Computed values

We ran rev-vdW-DF2 on the band of the O-H stretch of weakly hydrogen-bonded OH bonded to Si (one mode per cell) at the reacting site after the step O-H* + HfCl4 → O-HfCl3* + HCl on TMS-functionalized SiO<sub>2</sub>(101) (α-cristobalite, 2.4 OTMS and 2.4 OH per nm²) (cell area 1.6 nm²) (remark: one of several forms of this termination; the product may have lower forms) and found that its average length of the bonds undergoing the stretching vibration is 0.973 Å. We ran DFT (PBEsol) on the band of the antisymmetric C-H stretch of CH3 bonded to Al and Ru (one mode per cell) at the reacting site after the step AlMe3 → AlMe2* + Me* on Ru(0001), with a quarter layer of O in hcp hollows (2×2) (1.0 nm² cell) (remark: the product may have lower forms) and found that its average length of the bonds undergoing the stretching vibration is 1.108 Å. When the band of the antisymmetric N-H stretch of weakly hydrogen-bonded NH2 bonded to Si (one mode per cell) at the reacting site before the step N-H* + SiHCl3 → N-SiHCl2* + HCl on (0001)-oriented β-Si<sub>3</sub>N<sub>4</sub> with 6.0 NH<sub>2</sub> and 6.0 NH surface species per nm² (cell area 1.5 nm²) is calculated with DFT (PBEsol), the average length of the bonds undergoing the stretching vibration is 1.023 Å. When the band of the Al-O stretch of O bonded to Al, C and Ga (mixed with the skeletal bend at O bonded to Al, C and Ga; one mode per cell) at the reacting site after the step O-AlMe(OiPr)* + H2O → O-Al(OH)(OiPr)* + CH4 (earlier: AlMe2(OiPr) monomer binds at O-H and loses Me as CH4) on amorphous InGaZnO<sub>4</sub> surface with 6.9 OH groups per nm² (cell area 1.2 nm²) is calculated with rev-vdW-DF2 (remark: one small patch, and a learned potential made the glass; the product may have lower forms), the average length of the bonds undergoing the stretching vibration is 1.852 Å. We ran rev-vdW-DF2 on the band of the antisymmetric C-H stretch of CH3 bonded to N (the higher in wavenumber of 2 such; 2 modes per cell) at the reacting site before the step O-H* + O-SiMe2(NMe2)* → (O)2SiMe2* + HNMe2 (earlier: SiMe2(NMe2)2 binds at O-H and loses NMe2 as HNMe2) on hydroxylated α-Al2O3(0001), with 15.3 bridging OH per nm² (1.4 nm² cell) and found that its average length of the bonds undergoing the stretching vibration is 1.100 Å. We ran r2SCAN+rVV10 on the band of the Si-H stretch of SiH bonded to three Si (one mode per cell) beside the reacting site before the step H2O(g) → OH* + H* (at the two atoms of one dimer (bare Si and bare Ge)) on otherwise H-terminated Si(001)-2×1 (cell area 2.4 nm²) and found that its average length of the bonds undergoing the stretching vibration is 1.493 Å and its Cartesian interatomic force constant along the bond is 16.1 eV/Å². When the band of the Hf-O stretch of OH bonded to three Hf (one mode per cell) at the reacting site after the step O-H* + HfCl4 → O-HfCl3* + HCl on hydroxylated m-HfO<sub>2</sub>(001) (7.6 μ-OH per nm²) (cell area 1.1 nm²) is calculated with rev-vdW-DF2 (remark: the product may have lower forms), the average length of the bonds undergoing the stretching vibration is 2.166 Å. When the band of the symmetric Mo-C stretch of CH bonded to two C and Mo (one mode per cell) at the reacting site after the step aniline → NHPh* + H* (aniline dissociates at a bond to H) on bare (110)-oriented Mo (cell area 1.1 nm²) is calculated with r2SCAN+rVV10 (remark: the product may have lower forms), the average length of the bonds undergoing the stretching vibration is 2.347 Å, the Cartesian interatomic force constant along the bond is 4.5 eV/Å² and the contrib. of named motion to band is 60 %.